{"formula": "a free-standing (001) film of 6 cation layers cut from monoclinic (P21/c) HfO2", "case": "with 2 × (O replaced by 2 F) on each face per 26 Å² cell", "xc": "r²SCAN+rVV10", "remark": "not checked against measurements", "diagonal component of the surface stress tensor along the 5.09 Å cell edge (tension positive) [N/m]": -0.78, "surface stress perpendicular to the 5.09 Å cell edge (tensile positive) [N/m]": -0.21, "absolute off-diagonal component of the surface stress tensor, with one axis along the 5.09 Å cell edge [N/m]": 1.39}